At the r²SCAN + Kubo-Greenwood on PBEsol geometries level, randomly placed Ti atoms on Ta sites in TaC (Fm-3m) (12.0 per 100 lattice sites, or 24% of the Ta sites, atoms at rest, averaged over directions) (remark: not checked against measurements) shows a residual resistivity ρ_0 of 4.1 uOhm cm and a ρ_res/c (c = defect concentration) of 0.34 μΩ cm per % of sites.

At the LDA + Kubo-Greenwood on PBEsol geometries level, Zr4Al3 (amorphous) (melt-quenched, atoms at rest) (remark: the same calculation in r2SCAN missed its lab check on glasses; a learned potential made the glass) shows a residual resistivity ρ_0 of 174 uOhm cm.

At the LDA + Kubo-Greenwood on PBEsol geometries level, randomly placed S atoms on N sites in Ta2N (P-3m1) (3.0 per 100 lattice sites, or 9% of the N sites, atoms at rest, averaged over directions) (remark: not checked against measurements) shows a residual resistivity ρ_0 of 22.6 uOhm cm and a ρ_res/c (c = defect concentration) of 7.5 μΩ cm per % of sites.

At the r²SCAN + Kubo-Greenwood on PBEsol geometries level, randomly distributed B_Si substitutional defects in tetragonal molybdenum disilicide (I4/mmm) (12.2 per 100 lattice sites, or 18% of the Si sites, atoms at rest, averaged over directions) (remark: not checked against measurements; the host has few or slow carriers, so it may be off severalfold) shows a residual resistivity ρ_0 of 76.9 uOhm cm and a ρ_res/c (c = defect concentration) of 6.3 μΩ cm per % of sites.

According to r²SCAN + Kubo-Greenwood on PBEsol geometries, randomly distributed C_Si substitutional defects in cubic nickel disilicide (Fm-3m) (5.8 per 100 lattice sites, or 9% of the Si sites, atoms at rest, averaged over directions) (remark: not checked against measurements; over 15% unsure, as the sampled cells differ; many defects may have changed form on relaxing) has a residual resistivity ρ_0 of 98.3 uOhm cm and a ρ_res/c (c = defect concentration) of 17 μΩ cm per % of sites.

At the LDA + Kubo-Greenwood on PBEsol geometries level, randomly distributed Ir_Al substitutional defects in hexagonal Al3 Ir1 (P63/mmc) (6.2 per 100 lattice sites, or 8% of the Al sites, atoms at rest, averaged over directions) (remark: not checked against measurements; the perfect host distorts too; many defects may have changed form on relaxing) shows a residual resistivity ρ_0 of 168 uOhm cm and a ρ_res/c (c = defect concentration) of 27 μΩ cm per % of sites.

According to LDA + Kubo-Greenwood on PBEsol geometries, a random distribution of interstitial oxygen in cubic scandium trialuminide (Pm-3m) (2.9 per 100 lattice sites, atoms at rest, averaged over directions) (remark: not checked against measurements) has a residual resistivity ρ_0 of 43.5 uOhm cm and a ρ_res/c (c = defect concentration) of 15 μΩ cm per % of sites.

At the r²SCAN + Kubo-Greenwood on PBEsol geometries level, Ir65O35 (amorphous) (melt-quenched, atoms at rest) (remark: this method missed its lab check on glasses; its elements have begun to separate, so it may depend on the cell's size; a learned potential made the glass) shows a residual resistivity ρ_0 of 169 uOhm cm.

According to r²SCAN + Kubo-Greenwood on PBEsol geometries, chemical (antisite) disorder in tetragonal ditantalum silicide (I4/mcm) (long-range order parameter 0.74, where 1 is ordered and 0 random, atoms at rest, averaged over directions) (remark: not checked against measurements; spin-orbit coupling, which is left out, would probably raise it) has a residual resistivity ρ_0 of 158 uOhm cm.

According to LDA + Kubo-Greenwood on PBEsol geometries, amorphous Mo30Si45N25 (melt-quenched, atoms at rest) (remark: the same calculation in r2SCAN missed its lab check on glasses; the true value may be far higher, owing to localization; such Si-rich glasses come out far too low; a learned potential made the glass) has a residual resistivity ρ_0 of 433 uOhm cm.

According to LDA + Kubo-Greenwood on PBEsol geometries, randomly placed N vacancies in TaN (P-6m2) (5.9 per 100 lattice sites, or 12% of the N sites, atoms at rest, averaged over directions) (remark: not checked against measurements; over 15% unsure, as the sampled cells differ; unreliable and perhaps mostly an artifact, as the method gives even the perfect crystal a sizable resistivity; the host has few or slow carriers, so it may be off severalfold) has a residual resistivity ρ_0 of 653 uOhm cm and a ρ_res/c (c = defect concentration) of 110 μΩ cm per % of sites.

According to LDA + Kubo-Greenwood on PBEsol geometries, randomly distributed H_N substitutional defects in tetragonal ditungsten nitride (I41/amd) (12.0 per 100 lattice sites, or 36% of the N sites, atoms at rest, averaged over directions) (remark: not checked against measurements) has a residual resistivity ρ_0 of 77.8 uOhm cm and a ρ_res/c (c = defect concentration) of 6.5 μΩ cm per % of sites.

At the PBEsol + Kubo-Greenwood level, randomly distributed W_Al substitutional defects in cubic ruthenium aluminide (Pm-3m) (2.8 per 100 lattice sites, or 6% of the Al sites, atoms at rest, averaged over directions) (remark: not checked against measurements) shows a residual resistivity ρ_0 of 13.4 uOhm cm and a ρ_res/c (c = defect concentration) of 4.7 μΩ cm per % of sites.

At the r²SCAN + Kubo-Greenwood on PBEsol geometries level, random vacancies on the Li sublattice of cubic lithium aluminide (Fd-3m) (6.2 per 100 lattice sites, or 12% of the Li sites, atoms at rest, averaged over directions) (remark: not checked against measurements; the extrapolation to zero broadening is over 20% unsure; the cells have too few levels near the Fermi level for a sure extrapolation; unreliable and perhaps mostly an artifact, as the method gives even the perfect crystal a sizable resistivity) shows a residual resistivity ρ_0 of 12.0 uOhm cm and a ρ_res/c (c = defect concentration) of 1.9 μΩ cm per % of sites.

According to LDA + Kubo-Greenwood on PBEsol geometries, randomly distributed Si_Al substitutional defects in cubic aluminum (Fm-3m) (2.9 per 100 lattice sites, atoms at rest, averaged over directions) (remark: not checked against measurements) has a residual resistivity ρ_0 of 1.7 uOhm cm and a ρ_res/c (c = defect concentration) of 0.59 μΩ cm per % of sites.

At the LDA + Kubo-Greenwood on PBEsol geometries level, NiSi (amorphous) (melt-quenched, atoms at rest) (remark: the same calculation in r2SCAN missed its lab check on glasses; a learned potential made the glass) shows a residual resistivity ρ_0 of 158 uOhm cm.

According to PBEsol + Kubo-Greenwood, a random distribution of interstitial nitrogen in hexagonal titanium (P63/mmc) (3.1 per 100 lattice sites, atoms at rest, averaged over directions) (remark: not checked against measurements; the extrapolation to zero broadening is over 20% unsure; may be somewhat high, as the method gives the perfect crystal a resistivity too) has a residual resistivity ρ_0 of 35.7 uOhm cm and a ρ_res/c (c = defect concentration) of 11 μΩ cm per % of sites.

According to r²SCAN + Kubo-Greenwood on PBEsol geometries, antisite disorder in OsAl (Pm-3m) (long-range order parameter 0.75, where 1 is ordered and 0 random, atoms at rest, averaged over directions) (remark: not checked against measurements; run without spin, though such a defect may be magnetic; spin-orbit coupling, which is left out, would probably raise it) has a residual resistivity ρ_0 of 154 uOhm cm.

According to r²SCAN + Kubo-Greenwood on PBEsol geometries, chemical (antisite) disorder in tetragonal Al3 Ru2 (I4/mmm) (long-range order parameter 0.50, where 1 is ordered and 0 random, atoms at rest, averaged over directions) (remark: not checked against measurements; run without spin, though such a defect may be magnetic; a cell changed shape, which a film might not allow) has a residual resistivity ρ_0 of 252 uOhm cm.

At the PBEsol + Kubo-Greenwood level, a random distribution of interstitial nitrogen in tetragonal tungsten disilicide (I4/mmm) (12.2 per 100 lattice sites, atoms at rest, averaged over directions) (remark: not checked against measurements; the true value may be far higher, owing to localization; the host has few or slow carriers, so it may be off severalfold; a cell changed shape, which a film might not allow) shows a residual resistivity ρ_0 of 508 uOhm cm and a ρ_res/c (c = defect concentration) of 42 μΩ cm per % of sites.

At the PBEsol + Kubo-Greenwood level, randomly distributed Al_Ni substitutional defects in trigonal Al3 Ni2 (P-3m1) (6.0 per 100 lattice sites, or 15% of the Ni sites, atoms at rest, averaged over directions) (remark: not checked against measurements) shows a residual resistivity ρ_0 of 33.5 uOhm cm and a ρ_res/c (c = defect concentration) of 5.6 μΩ cm per % of sites.

At the PBEsol + Kubo-Greenwood level, a random distribution of interstitial oxygen in cubic rhodium (Fm-3m) (2.9 per 100 lattice sites, atoms at rest, averaged over directions) (remark: not checked against measurements) shows a residual resistivity ρ_0 of 10.9 uOhm cm and a ρ_res/c (c = defect concentration) of 3.8 μΩ cm per % of sites.

According to r²SCAN + Kubo-Greenwood on PBEsol geometries, a random distribution of interstitial carbon in tetragonal copper dialuminide (I4/mcm) (11.9 per 100 lattice sites, atoms at rest, averaged over directions) (remark: not checked against measurements) has a residual resistivity ρ_0 of 109 uOhm cm and a ρ_res/c (c = defect concentration) of 9.2 μΩ cm per % of sites.

According to PBEsol + Kubo-Greenwood, a random distribution of interstitial hydrogen in cubic nickel monoaluminide (Pm-3m) (6.1 per 100 lattice sites, atoms at rest, averaged over directions) (remark: not checked against measurements) has a residual resistivity ρ_0 of 8.0 uOhm cm and a ρ_res/c (c = defect concentration) of 1.3 μΩ cm per % of sites.

According to PBEsol + Kubo-Greenwood, randomly distributed Al_Re substitutional defects in orthorhombic Al6 Re1 (Cmcm) (6.1 per 100 lattice sites, or 43% of the Re sites, atoms at rest, averaged over directions) (remark: not checked against measurements; the perfect host distorts too) has a residual resistivity ρ_0 of 80.8 uOhm cm and a ρ_res/c (c = defect concentration) of 13 μΩ cm per % of sites.

According to r²SCAN + Kubo-Greenwood on PBEsol geometries, W54Si36N10 (amorphous) (melt-quenched, atoms at rest) (remark: this method missed its lab check on glasses; a learned potential made the glass) has a residual resistivity ρ_0 of 205 uOhm cm.

According to LDA + Kubo-Greenwood on PBEsol geometries, randomly distributed Si_Pt substitutional defects in orthorhombic platinum silicide (Pnma) (12.0 per 100 lattice sites, or 24% of the Pt sites, atoms at rest, averaged over directions) (remark: not checked against measurements; the perfect host distorts too; part may come from the host's own distortion; the lattice partly rebuilt itself on relaxing; a cell changed shape, which a film might not allow; not fully relaxed) has a residual resistivity ρ_0 of 203 uOhm cm and a ρ_res/c (c = defect concentration) of 17 μΩ cm per % of sites.

According to PBEsol + Kubo-Greenwood, randomly distributed Si_Ir substitutional defects in orthorhombic iridium monosilicide (Pnma) (12.0 per 100 lattice sites, or 24% of the Ir sites, atoms at rest, averaged over directions) (remark: not checked against measurements; the true value may be far higher, owing to localization; part may come from the host's own distortion; a cell changed shape, which a film might not allow) has a residual resistivity ρ_0 of 398 uOhm cm and a ρ_res/c (c = defect concentration) of 33 μΩ cm per % of sites.

According to LDA + Kubo-Greenwood on PBEsol geometries, randomly placed O atoms on C sites in WC (P-6m2) (11.8 per 100 lattice sites, or 24% of the C sites, atoms at rest, averaged over directions) (remark: not checked against measurements) has a residual resistivity ρ_0 of 68.9 uOhm cm and a ρ_res/c (c = defect concentration) of 5.9 μΩ cm per % of sites.

At the PBEsol + Kubo-Greenwood level, randomly distributed Ti_Si substitutional defects in orthorhombic titanium monosilicide (Pnma) (12.0 per 100 lattice sites, or 24% of the Si sites, atoms at rest, averaged over directions) (remark: not checked against measurements; may be somewhat high, as the method gives the perfect crystal a resistivity too; the host has few or slow carriers, so it may be off severalfold; run without spin, though such a defect may be magnetic; the lattice partly rebuilt itself on relaxing; a cell changed shape, which a film might not allow) shows a residual resistivity ρ_0 of 180 uOhm cm and a ρ_res/c (c = defect concentration) of 15 μΩ cm per % of sites.

According to r²SCAN + Kubo-Greenwood on PBEsol geometries, a random distribution of interstitial carbon in orthorhombic titanium disilicide (Fddd) (6.2 per 100 lattice sites, atoms at rest, averaged over directions) (remark: not checked against measurements; a cell changed shape, which a film might not allow) has a residual resistivity ρ_0 of 128 uOhm cm and a ρ_res/c (c = defect concentration) of 21 μΩ cm per % of sites.

According to PBEsol + Kubo-Greenwood, Mo80C20 (amorphous) (melt-quenched, atoms at rest) (remark: the same calculation in r2SCAN missed its lab check on glasses; a learned potential made the glass) has a residual resistivity ρ_0 of 118 uOhm cm.